Simulation summary

compound & case & method & remark & result \\
\hline
amorphous SiO₂ surface with an OH density of 4.1 nm⁻² & reaction O-H* + HfCp(NMe2)3 → O-Hf(C5H5)(NMe2)2* + HNMe2 (HfCp(NMe2)3 = (cyclopentadienyl)tris(dimethylamido)hafnium) at a full inhibitor layer of CF3COOH (bound by CF3COOH + OH* → C2O2F3* + H2O; 3.4 per nm²), less one molecule per cell,, lateral cell area 1.45 nm², under 10 Pa of gas & transition-state theory on r²SCAN+rVV10 & not checked against measurements; one patch of a glass that a learned potential made; the slab has a lower form; with estimated vibrations & log10 of the net rate per site in s⁻¹, ignoring competing reactions (150 °C) 4.1; log10 of the net rate per site in s⁻¹, ignoring competing reactions (250 °C) 3.8; log10 of the net rate per site in s⁻¹, ignoring competing reactions (350 °C) 2.8 \\
Si(100)-2×1 fully covered by H–Si–Si–NH₂ dimers with the same orientation along the row & reaction Si-H* + HfCl4 → Si-HfCl3* + HCl, lateral cell area 1.18 nm², under 10 Pa of gas & transition-state theory on ωB97M-V//r²SCAN+rVV10 & r2SCAN+rVV10 missed its lab check on sticking probabilities; with estimated vibrations & log10 of the rate constant of the reaction from the adsorbed state in s⁻¹ (250 °C) -10.8 \\
bare W(110) & reaction PC8H19O3* → C8H18 + PHO3* at a full inhibitor layer of octylphosphonic acid (bound by OctPO3H2 → PC8H18O3* + ½ H2; 5.4 per nm²), 1.48 nm² cell & transition-state theory on optB88-vdW//r²SCAN+rVV10 & r2SCAN+rVV10 missed its lab check on layers' densities and losses; with estimated vibrations & log10 of the rate constant of the forward reaction in s⁻¹ (250 °C) -4.9 \\
bare CoSi2(111), ending in a Si-Co-Si trilayer & reaction MoCl5 → MoCl4* + Cl* at a full inhibitor layer of aniline (bound by aniline → C6H6N* + H*; 3.6 per nm²), less one molecule per cell,, 1.10 nm² cell & r²SCAN+rVV10 & not checked against measurements & reaction energy (from the separated reactants to the adsorbed products) -3.37 eV \\
amorphous HfO₂ surface with an OH density of 6.7 nm⁻² & tetrakis(dimethylamido)hafnium adsorbed on a full inhibitor layer of benzoic acid (bound by PhCOOH + OH* → C7H5O2* + H2O; 5.0 per nm²), less one molecule per cell,, lateral cell area 1.19 nm², under 10 Pa of gas & transition-state theory on HSE06-D3(BJ)//r²SCAN+rVV10 & not checked against measurements; one patch of a glass that a learned potential made; with estimated vibrations & log10 of the equilibrium fractional coverage by the intact molecule, ignoring reactions (250 °C) -8.4 \\
bare (0001) face of cobalt & reaction HfCpCl3 → HfCl3* + C5H5* (HfCpCl3 = trichloro(cyclopentadienyl)hafnium), A = 0.84 nm² per cell & rev-vdW-DF2//r²SCAN+rVV10 & r2SCAN+rVV10 missed its lab check on barriers; from a constrained structure, not a true saddle & activation barrier (from the adsorbed state) 0.79 eV; transition-state energy (relative to the separated reactants) -0.94 eV \\
amorphous InGaZnO₄ surface with an OH density of 6.9 nm⁻² & MoOCl4 adsorbed, A = 1.16 nm² per cell & r²SCAN+rVV10 & includes a rearrangement of the surface; one patch of a glass that a learned potential made; the adsorbed molecule has a nearly broken bond; the slab has a lower form & shortest distance from the molecule's Mo to the surface's O 1.79 Å; shortest distance from the molecule's Cl to the surface's In 2.44 Å; shortest distance from the molecule's Cl to the surface's H 2.25 Å; elongation of the molecule's most stretched Mo-Cl bond on adsorption 26 %; net Bader charge of the adsorbed molecule -0.48 e \\
native cobalt oxide, modelled as wurtzite CoO(0001) with 5.7 bridging OH/nm² & reaction C2H5O* → C2H4 + OH* at a full inhibitor layer of ethanol (bound by EtOH + OH* → C2H5O* + H2O; 5.7 per nm²), A = 1.40 nm² per cell & rev-vdW-DF2//r²SCAN+rVV10 & r2SCAN+rVV10 missed its lab check on layers' densities and losses; the initial surface has a lower form; the reference surface relaxed to a lower form; this method nearly closes the oxide's gap & activation barrier 1.85 eV; reaction energy (to the adsorbed products) 0.17 eV; reaction energy (to the separated products) 0.87 eV \\
bare Cu(111) & reaction RuCpEt(CO)2 → Ru(C5H5)Et(CO)* + CO* (RuCpEt(CO)2 = dicarbonyl(cyclopentadienyl)(ethyl)ruthenium) at a full inhibitor layer of butanethiol (bound by BuSH → C4H9S* + ½ H2; 6.1 per nm²), less one molecule per cell,, 1.48 nm² cell, gas at 10 Pa & transition-state theory on rev-vdW-DF2//r²SCAN+rVV10 & not checked against measurements; the product can fall back, so it assumes a further step that takes 1 s; with estimated vibrations & log10 of the net rate per site in s⁻¹, ignoring competing reactions (150 °C) -43.9; log10 of the net rate per site in s⁻¹, ignoring competing reactions (250 °C) -38.2; log10 of the net rate per site in s⁻¹, ignoring competing reactions (350 °C) -34.3 \\
bare (110) face of molybdenum & Mo(CO)6 adsorbed on a full inhibitor layer of iodoethane (bound by EtI → C2H5* + I*; 2.6 per nm²), less one molecule per cell,, A = 1.54 nm² per cell & transition-state theory on optB88-vdW//r²SCAN+rVV10 & not checked against measurements; it binds more strongly between the inhibitors; with estimated vibrations & Arrhenius activation energy of molecular desorption (250 °C) 0.82 eV; log10 of the rate constant of molecular desorption in s⁻¹ (150 °C) 10.8; log10 of the rate constant of molecular desorption in s⁻¹ (250 °C) 12.7 \\
clean TiN (100) facet & reaction [C6H6N]* + SiH3(NSi2H6) → NSi2H6* + [C6H6N]SiH3* at a full inhibitor layer of aniline (bound by aniline → C6H6N* + ½ H2; 4.5 per nm²), less one molecule per cell,, A = 1.78 nm² per cell & r²SCAN+rVV10 & an unconfirmed saddle & reacting Si-N distance at the transition state (shorter of two) 1.99 Å; reacting Si-N distance at the transition state (longer of two) 2.08 Å; reacting N-Ti distance at the transition state 2.14 Å \\
amorphous MoO₃ with 4.1 OH/nm² (model of the native oxide on Mo) & reaction C6H6N* + H2 → aniline + H* at a full inhibitor layer of aniline (bound by aniline + OH* → C6H6N* + H2O; 2.7 per nm²), lateral cell area 1.46 nm², under 10 Pa of gas & transition-state theory on r²SCAN+rVV10 & this method missed its lab check on layers' densities and losses; a lower path may exist; a structure isn't fully relaxed; one patch of a glass that a learned potential made & Arrhenius activation energy of the reaction from the adsorbed state (250 °C) 1.82 eV; log10 of the prefactor of the reaction from the adsorbed state in s⁻¹ (250 °C) 9.8; log10 of the rate constant of the reaction from the adsorbed state in s⁻¹ (250 °C) -7.8; log10 of the reverse rate constant in s⁻¹ (250 °C) 1.5; log10 of the reaction probability per collision (250 °C) -20.1 \\